## bare TiN(100), reaction [C6H13S]* + Ru(tmm)(CO)3 → [C6H13S]Ru(tmm)(CO)2* + CO (Ru(tmm)(CO)3 = tricarbonyl(trimethylenemethane)ruthenium) at a full inhibitor layer of hexanethiol (bound by HexSH → C6H13S* + ½ H2; 5.6 per nm²), 1.78 nm² cell, gas at 10 Pa
transition-state theory on r2SCAN+rVV10 results
remark: not checked against measurements; from a constrained structure, not a true saddle; its electronic state is in doubt; the final products' energy is unknown; with estimated vibrations
log10 of the net rate per site in s⁻¹ at 150 °C, ignoring competing reactions: -79.6
log10 of the net rate per site in s⁻¹ at 250 °C, ignoring competing reactions: -64.8
log10 of the net rate per site in s⁻¹ at 350 °C, ignoring competing reactions: -54.8